First-principles data

RPBE gives an ordered alloy with B substituting for 1 of 6 Al atoms in AlN [P6$_3$mc, hexagonal] (B4 parent lattice, cell formula Al$_5$BN$_6$, cell symmetry P31m, total charge 0, shear plane (10$\bar{1}$0), shear direction [$\bar{1}$2$\bar{1}$0], all other stresses zero) (remark: not checked against measurements; earlier instabilities weren't tested) a change in the ideal shear strength from the pure host's of 4.9 %.